Computed values

At the r²SCAN level, Co2HfGa (P4/mmm) (under biaxial strain of +1.5% in the (001) plane) shows a density of states within about 0.2 eV of the Fermi energy of 0.803 states/eV per atom, an average v_F of 2.633 10⁵ m/s and a mean in-plane stress (negative in compression) of 2.519 GPa.
According to HSE, ordered Hf0.5Ti0.5N (Pmma) has a theoretical band-gap energy of 0.0 eV.